DFT results

Q: What does DFT-r2SCAN give for Mg2OS (space group Pmmn, No. 59) ((001) plane strained biaxially by +0.8%)?
A: The V/N is 14 A^3/atom.

Q: What does PET-OMat-S (machine-learned potential) give for Fe6SnSi (space group P4/mmm, No. 123)?
A: The V/N is 12 A^3/atom.

Q: What does DFT-r2SCAN give for In2Ga3As3Bi2 (space group R3m, No. 160)?
A: The unit-cell edge length a is 4.305 Å, the cell length c is 53.61 Å, the mass density is 6.261 g/cm^3 and the mean nearest-neighbor separation is 2.581 Å.

Q: What does LAK give for pyrite-type PtSb2 (space group Pa-3) (remark: doubtful: so small a gap may close between the k-points)?
A: The calculated E_gap is 0.1 eV.
In the lab, it shows a band gap of 0.11 eV (pyrite, little temperature dependence up to room temperature).